EAM (force field) predicts that CoCu2Al2 (I4/mmm) has a volume per atom of 13.7 Å3/atom.

HSE06 predicts that Eu2Pt (Fm-3m) (remark: doubtful: it includes the strain energy of another functional's geometry) has an E_form of -0.72 eV/atom.

PET-OMat-S (machine-learned potential) gives LN-type zinc metastannate a volume per atom of 11.8 Å3/atom.

WC gives CuAl6 (C2/m) (at 15 GPa) a density of electronic states g(E) within roughly 0.2 eV on either side of the Fermi level of 0.305 states/eV per atom.

MACE-MPA-0+D3(BJ) (machine-learned potential) predicts that BaPbHgO2Br2 (Cm) (remark: without LO-TO splitting) has a top zone-centre optical mode of 521 cm⁻¹.

SOGGA gives ordered In0.8Al0.2As0.4Sb0.6 (Imm2) a compression modulus of 51 GPa.

r2SCAN+D3(BJ) gives C2F4 (tetrafluoroethylene) (P21/c) (P = 4 GPa) a volume per atom of 10.0 Å3/atom.

HSE06 predicts that La3Pd4Pb4 (Immm) has a density of electronic states g(E) within roughly 0.4 eV on either side of the Fermi level of 0.472 states/eV per atom.